## reaction Rh(cod)(Cp)* → Rh(cyclo[CH2CH2CHCHCH2CHCHCH])(Cp)* + H* on Rh(111) precovered with 7.6 CO per nm², 1.57 nm² cell, cod: 1,5-cyclooctadiene
optB88-vdW//rev-vdW-DF2 results
remark: the same calculation in rev-vdW-DF2 missed its lab check on clean surfaces' barriers; the barrier may be too high, as the path starts above the reactants' lowest state; any barrier to entering the layer is left out
energy of the transition state relative to the gas-phase reactant: -1.55 eV

## CH<sub>3</sub>N adsorbed on the (010) surface of ScSi with mixed Sc/Si termination (lattice parameters c < a < b)
rev-vdW-DF2 results
remark: this method missed its lab check
formation energy (against CH4(g), NH3(g) and H2(g)): 0.49 eV

## first transition state in the aqueous cleavage of the Si-O bond of Si(OH)3-OH by water (helped by ethylenediamine), 3 further explicit waters, etchant at 1 mol/L, associative path; at this point: Si-O forms and H transfer
B3LYP-D4/C-PCM results
Si-O distance (bond to the leaving group): 1.650 Å
magnitude of the imaginary frequency: 244 cm-1
Si-O distance (forming bond): 2.032 Å
angle between the forming bond and the bond to the leaving group: 86 degrees

## Mo in Im-3m, cleavage through a sheet of Hf on Mo sites in the (100) plane, 2.52 Hf per nm² or 1 per 4 primitive cells of the plane, neutral cell, cut between atomic planes 1.58 Å apart, with Hf on the relaxed surface after cleaving
r2SCAN results
remark: r2SCAN probably overstates the clean faces' magnetism
work function (of the face with Hf): 3.83 eV

## layered h-Zn<sub>0.67</sub>Mg<sub>0.33</sub>O (constrained flat) with 8.33 cat.% Na and charge-compensating oxygen vacancies (4.17% of O sites), zero stress, one Zn<sub>28</sub>Mg<sub>16</sub>Na<sub>4</sub>O<sub>46</sub> special quasirandom structure (SQS)
HSE06 on r2SCAN+rVV10 geometries results
remark: not checked against measurements
highest filled level relative to the wurtzite phase's (aligned at the anions): 0.32 eV
lowest empty level relative to the wurtzite phase's (aligned at the anions): -0.40 eV

## non-crystalline In–Ga–Zn oxide with [In]:[Ga]:[Zn] = 1:2:1, O atom (neighbours In at 2.12 Å (which has 5 O), In at 2.18 Å (5 O), In at 2.19 Å (5 O), In at 2.23 Å (6 O); 2.71 Å from the defect) at an O vacancy (charge +2; the missing O was bonded to 2 In, 1 Ga and 1 Zn; nearest metals In at 2.3 Å, In at 2.5 Å, Ga at 2.5 Å, Zn at 2.5 Å and In at 3.3 Å)
r2SCAN results
remark: not checked against measurements; a learned potential made the glass; without the cell's charged background, about 0.2 eV higher per unit of positive charge; with the core hole its sign may differ
initial-state O 1s binding-energy shift (relative to its element's mean in the defect-free film): 0.76 eV
initial-state O 1s binding-energy shift (relative to the same atom without the defect): 0.75 eV

## layered hexagonal ZnO co-doped with 8.33 cat% Li and 8.33 cat% Al, held flat, zero stress, one Zn<sub>40</sub>Li<sub>4</sub>Al<sub>4</sub>O<sub>48</sub> special quasirandom structure (SQS)
PBEsol results
remark: not checked against measurements
lattice constant a: 3.391 Å
lattice constant c: 4.420 Å

## post-reaction complex of the silylation HfI<sub>4</sub> + SiH<sub>2</sub>Cl<sub>2</sub> → Hf(SiHCl<sub>2</sub>)I<sub>3</sub> + HI in the gas phase, multiplicity = 1
ωB97X-D3(BJ) results
Hf-I distance (bond that the reaction breaks): 3.02 Å
Hf-I Mayer bond order (bond that the reaction breaks): 0.44
H-Si distance (bond that the reaction breaks): 4.83 Å
H-Si Mayer bond order (bond that the reaction breaks): 0.00
Hf-Si distance (bond that the reaction forms): 2.65 Å
Hf-Si Mayer bond order (bond that the reaction forms): 0.78

## rutile GeO2 in P42/mnm, vacancy of O next to a vacancy of O, charge +1, spin 1/2, about C2h symmetry, nucleus: O with 3 Ge at 1.88 to 1.93 Å, 1.93 Å from the atom with the most spin, mean of 2 alike
HSE06 results
principal ¹⁷O hyperfine value (smallest in size): -2.58 MHz
principal ¹⁷O hyperfine value (middle in size): -2.73 MHz
principal ¹⁷O hyperfine value (largest in size): -4.81 MHz
core-polarization part of the isotropic ¹⁷O hyperfine coupling: 0.19 MHz

## single F adatom on a free-standing MoS<sub>2</sub> (2H) monolayer at 2% biaxial compression
r2SCAN+rVV10 results
remark: not checked against measurements
formation energy when neutral (from F2 gas): -0.51 eV

## amorphous In-Zn oxide (In:Zn = 2:1), O atom (neighbours In at 2.10 Å (which has 5 O), In at 2.11 Å (3 O), In at 2.29 Å (6 O); 2.41 Å from the defect) at an O vacancy (charge 0; the missing O was bonded to 4 In; nearest metals In at 1.7 Å, In at 2.4 Å, In at 2.5 Å, In at 2.8 Å and Zn at 3.7 Å), 1 eV broadening, energy scale calibrated to ZnO's measured peak
r2SCAN with half a core hole results
remark: not checked against measurements; a learned potential made the glass; includes a lasting rearrangement of the glass
peak cross-section of the O K-edge absorption (1st of 4 peaks): 0.42 Mb
peak cross-section of the O K-edge absorption (2nd of 4 peaks): 0.83 Mb
peak cross-section of the O K-edge absorption (3rd of 4 peaks): 0.86 Mb
peak cross-section of the O K-edge absorption (4th of 4 peaks): 0.43 Mb

## clean α-Al<sub>2</sub>O<sub>3</sub>(0001), surface Al atom (bonded to 3 O, and to Cl of the adsorbate; 0.3 Å above the adsorbate-free surface's top heavy atom) beside intact adsorbed WOCl4, θ = 0.73 nm⁻²
HSE06 ΔSCF on r2SCAN+rVV10 geometries results
remark: its lab check passed, but had no case like this; partly dissociated, with a bond stretched by over 18%; at best metastable, as a reacted form is lower; a bond of the surface opens
core-level Al 2p3/2 binding-energy shift (relative to the substrate's own line): 0.26 eV

## uncoated GaN(10-10) substrate, ordered monolayer of the phosphonic acid C12H11O3P (R-PO(OH)2 → RPO3H* + H*, R = biphenyl-4-yl, H* on a surface anion)
rev-vdW-DF2 results
remark: not checked against measurements; a small difference, which magnifies errors; at one density or more, protons moved, so the layer isn't quite the equation's product
reaction energy per added molecule (on going from 2.43 to 3.04 per nm², negative if favourable): -6.4 eV
reaction energy per added molecule (on going from 3.04 to 4.06 per nm², negative if favourable): -2.6 eV

## bixbyite In<sub>2</sub>O<sub>3</sub> in Ia-3, C at the O position paired with a H interstitial (C<sub>O</sub>–H<sub>i</sub>), total magnetic moment 1 μB for q = +2 and 0 μB for q = +1
HSE06 results
remark: it has rearranged away from the named sites; one charge is never the lowest (negative U); a lower electronic state was found; the host also self-traps holes; such values missed their lab check
emission width at 0 K (hole capture at charge +1): 0.45 eV

## near-interface O vacancy in HfO<sub>2</sub>/SiO<sub>2</sub>/strained Si<sub>0.5</sub>Ge<sub>0.5</sub>(001) (in-plane lattice constant of Si), 0.3 Å into the Si0.5Ge0.5 from interface 1, the upper (001) face of Si0.5Ge0.5 against SiO2, total charge 0, reaction: Si-Si + HF → Si-F + H-Si
RPBE results
remark: one path at one site in one model; an end point may not be fully relaxed; more than one step, with one saddle converged; not checked against measurements
energy of the transition state relative to the neutral site alone and HF in the gas: 1.91 eV

## reaction AlH(Me-amd)* → Al(Me-amd)* + H* on Al/Cu-terminated θ-CuAl2(101), Me-amd: N,N'-dimethylacetamidinate
RPBE//rev-vdW-DF2 results
activation barrier from the adsorbed reactant: 0.15 eV

## reaction Ni(dmap)2(g) + 5 AlH3(N(CH3)3)(g) → NiAl3(s) + 2 AlH2(dmap)(g) + 5 N(CH3)3(g) + 11/2 H2(g), dmap: 1-dimethylamino-2-propoxide
r2SCAN+rVV10//rev-vdW-DF2 results
remark: this method missed its lab check, putting depositions too far uphill
electronic reaction energy: -3.70 eV
reaction free energy with each gas at 1 bar (200 °C): -7.96 eV
reaction free energy with each gas at 1 bar (300 °C): -8.78 eV
reaction free energy with each gas at 1 bar (400 °C): -9.60 eV

## reaction CoCp(CO)2* → Co(CO)2* + (Cp)* on Si-terminated CoSi2(111) precovered with 8.1 H per nm², surface cell area 1.49 nm²
RPBE//rev-vdW-DF2 results
remark: the layer has a lower arrangement that the search missed; DFT didn't follow the whole path; the reactant is unbound in this method, so this means little
activation barrier from the adsorbed reactant: 0.80 eV

## interstitial H near the interface of HfO2 on GaN(0001), 1.2 Å into the GaN from interface 1, the Ga face, (0001), of GaN against HfO2, bonded to 1 N at charge +1, bonded to 1 Ga + 1 Hf at charge -1, Fermi level at the VBM of GaN, against H2 molecules
r2SCAN results
remark: one site in one model; its depth differs with its charge; not checked against measurements
formation energy (charge -1): 2.35 eV

## hexagonal La<sub>2</sub>O<sub>3</sub>, Zr at the La position paired with an O-site vacancy (Zr<sub>La</sub>–V<sub>O</sub>), global-minimum configuration found for each charge state
r2SCAN results
remark: not checked against measurements
relaxation volume (charge +1, Fermi level at the valence band top): -3.4 Å³
relaxation volume (charge +1, Fermi level at the conduction band bottom): -3.1 Å³
slope of the formation energy with tensile biaxial strain in the (001) plane (charge +1, Fermi level at the valence band top): 99 meV/%
slope of the formation energy with tensile strain under uniaxial stress along [100] (charge +1, Fermi level at the valence band top, minimum over orientations): -3 meV/%
slope of the formation energy with tensile strain under uniaxial stress along [100] (charge +1, Fermi level at the valence band top, maximum over orientations): 51 meV/%

## amorphous GeSe network, reaction Ge-Se + H2O → Ge-OH + H-Se of one molecule with one Ge-Se bond, for one 2.52 Å Ge–Se bond chosen for its low-energy transition state, attacked Ge coordinated by 3 Se, leaving Se by 2 Ge, Ge–Se–Ge angle 89°
transition-state theory on r2SCAN+rVV10 results
remark: not checked against measurements; a learned potential made the glass; the attacked bond doesn't fully break; a higher saddle may lie on the way; no tunnelling or back reaction
log10 of the prefactor in s⁻¹ (including the zero-point term, 25 °C): 14.1
log10 of the rate constant in s⁻¹ (once the molecule is beside the bond, 400 °C): 6.5
log10 of the rate per bond in s⁻¹ (in equilibrium with the gas at 1 bar, 400 °C): 2.1
log10 of the prefactor in s⁻¹ (including the zero-point term, 400 °C): 12.9
log10 of the rate constant in s⁻¹ (once the molecule is beside the bond, 900 °C): 8.9
log10 of the rate per bond in s⁻¹ (in equilibrium with the gas at 1 bar, 900 °C): 3.7

## non-crystalline In–Ga–Zn oxide with [In]:[Ga]:[Zn] = 5:1:3, In atom (bonded to 6 O; 3.30 Å from the defect) at an O vacancy with one H 3.7 Å away (charge +1; as H on metal; the missing O was bonded to 3 In and 1 Zn; the metals nearest to the vacant site are Zn at 1.6 Å, In at 2.1 Å, In at 2.6 Å, Zn at 3.0 Å and In at 3.0 Å)
r2SCAN results
remark: such values missed their lab check, which had only other elements; a learned potential made the glass
quadrupole coupling C_Q of ¹¹⁵In: -100 MHz
field-gradient asymmetry η: 0.84

## SiH2I adsorbed on Co/Si-terminated CoSi(100) precovered with 20.5 Co per nm², 1.17 nm² cell
optB88-vdW//rev-vdW-DF2 results
remark: the same calculation in rev-vdW-DF2 missed its lab check on clean surfaces; an adsorbed state may be short-lived
formation energy (against SiH4(g), HI(g) and H2(g)): -3.02 eV
change in adsorption energy from the clean surface (positive if weaker): -0.48 eV

## Si, Au at a substitutional site paired with a Na interstitial (Au<sub>Si</sub>–Na<sub>i</sub>), charge +1, spin 1/2, about Cs symmetry, nucleus: Si with 3 Si at 2.28 to 2.47 Å, 1 Au at 2.49 Å and 1 Na at 2.57 Å, 3.84 Å from the atom with the most spin
DD-PBE0 on HSE06 geometries results
remark: the ground state is unsure; rough, as it's sensitive to the k-mesh; the isotropic part lacks core polarization
isotropic ²⁹Si hyperfine coupling a: 14.4 MHz
axial ²⁹Si hyperfine coupling b (A∥ = a + 2b): 2.01 MHz

## Mn substituting for Ru at the coincidence interface of RuAl(110) with Ti(0001), one solute atom per 1.26 nm², matched at 10:18 surface cells, rotated by 5.3°, Ti strained by -2.2% and -4.2%
r2SCAN results
remark: not checked against measurements; an idealized interface, with no sites tried inside the Ti
segregation energy from a substitutional site in bulk RuAl (negative if bound) (most stable site): 0.12 eV

## surface reaction Ta(CH<sub>3</sub>O)<sub>2</sub>(NH<sub>2</sub>)* → Ta(CH<sub>3</sub>O)(NH<sub>2</sub>)* + CH<sub>3</sub>O* on the N termination of ε-phase TaN(10-11)
r2SCAN+rVV10//rev-vdW-DF2 results
remark: this method puts whole depositions too far uphill
reaction energy (each species adsorbed separately): -0.37 eV

## monoclinic ZrO<sub>2</sub>, Be at the Zr position (Be<sub>Zr</sub>), total magnetic moment 1 μB for q = -1 and 0 μB for q = -2
r2SCAN results
remark: it has rearranged away from the named sites; one charge is never the lowest (negative U); from an extrapolated curve; such values missed their lab check
relaxation energy (charge -1, from the geometry of charge -2): 0.72 eV
Huang Rhys factor (charge -1, from the geometry of charge -2): 17

## AlN, Pd at the Al position (Pd<sub>Al</sub>), total magnetic moment 1 μB for q = -2 and 0 μB for q = -3
r2SCAN results
remark: such values missed their lab check
relaxation energy (charge -2, from the geometry of charge -3): 0.76 eV
Huang Rhys factor (charge -2, from the geometry of charge -3): 32
effective phonon energy (charge -2, along the -2/-3 configuration coordinate): 19 meV
relaxation energy (charge -3, from the geometry of charge -2): 0.86 eV
Huang Rhys factor (charge -3, from the geometry of charge -2): 33
effective phonon energy (charge -3, along the -2/-3 configuration coordinate): 21 meV

## a single Co adatom at an A step (with a square microfacet) of Re(0001)
transition-state theory on r2SCAN+rVV10 results
remark: this method missed its lab check on barriers; functionals disagree on its spin; the prefactor is assumed, and may be tenfold off
rate per path of descending the step by exchange (25 °C): 1400 s⁻¹
rate per path of descending the step by exchange (100 °C): 110000 s⁻¹
rate per path of descending the step by exchange (250 °C): 1.5e+07 s⁻¹
rate per path of descending the step by exchange (400 °C): 2.2e+08 s⁻¹

## gallium zinc oxide (amorphous, 5 Ga per 1 Zn), O atom (bonded to 2 Ga and 1 Zn; 2.78 Å from the defect) at an O vacancy (charge 0; the missing O was bonded to 3 Ga; nearest metals Ga at 1.6 Å, Ga at 1.7 Å, Ga at 2.1 Å, Zn at 2.8 Å and Ga at 3.0 Å)
LAK on r2SCAN geometries results
remark: such values missed their lab check; a learned potential made the glass
quadrupole coupling C_Q of ¹⁷O: -6.03 MHz

## clean m-ZrO<sub>2</sub>(-111), reaction Zr* + 4 iPrOH(g) → Zr vacancy holding 4 H + Zr(OiPr)4(g) at a top Zr atom (originally bonded to 6 O), 1.33 nm² surface cell
ωB97M-V//r2SCAN+rVV10 results
remark: r2SCAN+rVV10 missed its lab check on which materials etch; the last uptake includes an O atom's return to its site
overall reaction energy per atom removed: -0.57 eV

## cuprite (Cu<sub>2</sub>O), Mg at the Cu position paired with an O-site vacancy (Mg<sub>Cu</sub>–V<sub>O</sub>), q = -1
r2SCAN results
Bader charge of Cu (one atom 3.0 Å from the defect's centre): 0.25 e
Bader charge of Cu (one atom 3.1 Å from the defect's centre): 0.24 e
Bader charge of Cu (one atom 3.2 Å from the defect's centre): 0.60 e
Bader charge of Cu (mean over 2 atoms 3.3 Å from the defect's centre): 0.59 e
Bader charge of Cu (one atom 3.4 Å from the defect's centre): 0.24 e
Bader charge of O (one atom 3.5 Å from the defect's centre): -1.21 e